Calculated properties

Task: estimate the RPBE result for the bcc Mo(110) / Nb-terminated A15 Nb3Al(001) junction (layers bottom-up, 12:3 surface cells, max. strain 2.6%, close-packed directions parallel) (remark: the same calculation in r2SCAN missed its lab check; an idealized interface).
Answer: adhesion work of Nb₃Al atop Mo 4.28 J/m²

Q: What does B2GP-PLYP-D3(BJ)//ωB97X-D3(BJ) give for the gas-phase dissociation Co(allyl)(CO)3 → Co(allyl)(CO)2 + CO (remark: not checked against measurements)?
A: The bond dissociation energy (BDE) at 0 K is 1.61 eV.

Task: estimate the CCSD(T)//ωB97X-D3(BJ) result for the gas-phase dissociative electron attachment e⁻ + P(OMe)3 → P(OMe)2⁻ + OCH3 (remark: not checked against measurements).
Answer: thermodynamic energy threshold E_thr at 0 K 3.42 eV

Task: estimate the r2SCAN meta-GGA result for an In atom (bonded to 6 O; to 5 O without the defect; 2.67 Å from the defect) at interstitial H (charge -1; as a hydroxyl; nearest metals Ga at 2.4 Å, Zn at 2.6 Å, Ga at 2.6 Å, In at 2.7 Å and In at 2.9 Å) in a-InGaZnO₄ obtained at a quenching rate of 3 K ps⁻¹ (remark: not checked against measurements; a learned potential made the glass; metals trap two of the electrons, and in HSE06 such forms are almost never as stable as charge +1; includes a lasting rearrangement of the glass; without the cell's charged background, about 0.2 eV higher per unit of positive charge; with the core hole its sign may differ).
Answer: initial-state In 1s core-level binding energy shift relative to the In average in the defect-free film -0.26 eV and In 1s binding energy shift in the initial-state approximation, relative to the same atom without the defect -0.29 eV

Q: What does r2SCAN meta-GGA give for an O atom (bonded to 1 Ga and 3 Zn; 3.15 Å from the defect) at interstitial H (charge -1; as H on metal; nearest metals Zn at 1.7 Å, Zn at 1.7 Å, Zn at 2.8 Å, Ga at 2.8 Å and Zn at 3.1 Å) in amorphous Ga-Zn oxide (Ga:Zn = 1:2) (remark: not checked against measurements; a learned potential made the glass; usually not the lowest form at this charge; without the cell's charged background, about 0.2 eV higher per unit of positive charge; with the core hole its sign may differ)?
A: The initial-state O 1s core-level binding energy shift relative to the O average in the defect-free film is 0.04 eV and the O 1s binding energy shift in the initial-state approximation, relative to the same atom without the defect is 0.10 eV.

Q: What does rev-vdW-DF2//r2SCAN+rVV10 give for HBr on clean Si₀.₅Ge₀.₅(100)-p(2×2) with buckled dimers (intact molecule, surface coverage 0.82 nm^-2) (remark: the same calculation in r2SCAN+rVV10 missed its lab check; one random arrangement of the alloy; at best metastable, as a reacted form is lower in r2SCAN+rVV10)?
A: The E_ads (negative for stable adsorption) is -0.34 eV.

Task: estimate the r2SCAN meta-GGA result for a Ga atom (bonded to 5 O; 3.14 Å from the defect) at an O vacancy holding two H (charge 0; as two H on metals; the missing O was bonded to 3 Ga; nearest metals Ga at 1.8 Å, Ga at 2.0 Å, Ga at 2.4 Å, Ga at 2.8 Å and Zn at 3.2 Å) in amorphous In-Ga-Zn oxide (In:Ga:Zn = 1:4:1) (remark: not checked against measurements; a learned potential made the glass; with the core hole its sign may differ).
Answer: initial-state Ga 1s core-level binding energy shift relative to the Ga average in the defect-free film -0.02 eV and Ga 1s binding energy shift in the initial-state approximation, relative to the same atom without the defect -0.11 eV

Task: estimate the r2SCAN meta-GGA result for an O atom (bonded to 1 In and 3 Zn; 3.80 Å from the defect) at an O vacancy (charge 0; the missing O was bonded to 1 In, 1 Ga and 2 Zn; nearest metals Ga at 1.5 Å, In at 2.0 Å, Zn at 2.1 Å, Zn at 2.8 Å and Zn at 2.9 Å) in a-In–Ga–Zn–O with cation ratio In:Ga:Zn = 5:1:6 (remark: such values missed their lab check; a learned potential made the glass).
Answer: ¹⁷O C_Q -4.70 MHz and quadrupolar asymmetry parameter ηQ 0.63